Simulation summary

We ran transition-state theory on HSE06-D3(BJ)//r²SCAN+rVV10 on the reaction O-GeCl3* + NH3 → O-GeCl2(NH2)* + HCl (co-reactant's ligand exchange; following O-H* + GeCl4 → O-GeCl3* + HCl; the grafted Ge is bonded to one O of the surface) on α-cristobalite SiO₂(101) surface with 4.9 single silanol groups/nm² (A_cell = 1.63 nm²) (remark: r2SCAN+rVV10 missed its lab check on barriers; the products lie above the transition state) and found that its lg(r/s⁻¹) per vacant site for reaction from the gas phase at 100 °C and 1 Torr is 3.7, its lg(r/s⁻¹) per vacant site for reaction from the gas phase at 200 °C and 1 Torr is 3.2, its lg(r/s⁻¹) per vacant site for reaction from the gas phase at 300 °C and 1 Torr is 2.8, its lg(r/s⁻¹) per vacant site for reaction from the gas phase at 400 °C and 1 Torr is 2.6, its lg(k/s⁻¹) for passage over the barrier from the adsorbed state at 100 °C is 5.3 and its lg(k/s⁻¹) for passage over the barrier from the adsorbed state at 200 °C is 6.8. When the etch step (*Si)SiF3 + H2O(g) → *SiH + SiF3(OH)(g) (H2O breaking the last Si-Si back bond; once the site has reacted with 2 F2) on (110) surface of silicon with every outermost atom terminated by a single fluorine atom (A_cell = 1.25 nm²) is calculated with transition-state theory on rev-vdW-DF2//r²SCAN+rVV10 (remark: r2SCAN+rVV10 missed its lab check on barriers), the log10 of the rate of passage through the TS in s⁻¹ per free site from the gas-phase reactant at 1 Torr and 25 °C is -11.3, the log10 of the rate of passage through the TS in s⁻¹ per free site from the gas-phase reactant at 1 Torr and 250 °C is -6.0, the log10 of the rate of passage through the TS in s⁻¹ per free site from the gas-phase reactant at 1 Torr and 600 °C is -3.1, the log10 of the rate constant in s⁻¹ for passage from the adsorbed state through the TS at 25 °C is -5.4 and the log10 of the rate constant in s⁻¹ for passage from the adsorbed state through the TS at 250 °C is 0.8. We ran transition-state theory on rev-vdW-DF2//r²SCAN+rVV10 on the etch step (*Ge)GeH3 + H2O(g) → *GeH + GeH3(OH)(g) (H2O breaking the last Ge-Ge back bond) on (111) surface of germanium with every outermost atom terminated by a single hydrogen atom (A_cell = 1.25 nm²) (remark: r2SCAN+rVV10 missed its lab check on barriers) and found that its log10 of the rate of passage through the TS in s⁻¹ per free site from the gas-phase reactant at 1 Torr and 25 °C is -21.3, its log10 of the rate of passage through the TS in s⁻¹ per free site from the gas-phase reactant at 1 Torr and 250 °C is -11.5 and its log10 of the rate of passage through the TS in s⁻¹ per free site from the gas-phase reactant at 1 Torr and 600 °C is -6.1. When the reaction N-SiHCl2* + NH2 → N-SiCl2* + NH3 (hydrogen abstraction by a radical; following N-H* + SiHCl3 → N-SiHCl2* + HCl; the grafted Si is bonded to one NH of the surface) on β-Si₃N₄(0001) (NH₂: 6.0/nm², NH: 6.0/nm²) (A_cell = 1.50 nm²) is calculated with transition-state theory on RPBE//r²SCAN+rVV10 (remark: not checked against measurements), the lg(r/s⁻¹) per vacant site for reaction from the gas phase at 100 °C and 1 Torr is 2.9, the lg(r/s⁻¹) per vacant site for reaction from the gas phase at 200 °C and 1 Torr is 3.0, the lg(r/s⁻¹) per vacant site for reaction from the gas phase at 300 °C and 1 Torr is 3.1 and the lg(r/s⁻¹) per vacant site for reaction from the gas phase at 400 °C and 1 Torr is 3.2. When the reaction O-AlEt2* + H2O → O-AlEt(OH)* + C2H6 (co-reactant's ligand exchange; following O-H* + AlEt3 → O-AlEt2* + C2H6; the grafted Al is bonded to two O of the surface) on hydroxylated monoclinic HfO₂ (001) with a bridging OH density of 7.6 nm⁻² (A_cell = 1.06 nm²) is calculated with transition-state theory on HSE06-D3(BJ)//r²SCAN+rVV10 (remark: r2SCAN+rVV10 missed its lab check on barriers; the barrier may be largely the molecule's release from another site), the lg(r/s⁻¹) per vacant site for reaction from the gas phase at 200 °C and 1 Torr is 3.0, the lg(r/s⁻¹) per vacant site for reaction from the gas phase at 300 °C and 1 Torr is 2.7, the lg(r/s⁻¹) per vacant site for reaction from the gas phase at 400 °C and 1 Torr is 2.5, the lg(k/s⁻¹) for passage over the barrier from the adsorbed state at 100 °C is 2.5, the lg(k/s⁻¹) for passage over the barrier from the adsorbed state at 200 °C is 4.4 and the lg(k/s⁻¹) for passage over the barrier from the adsorbed state at 300 °C is 5.6.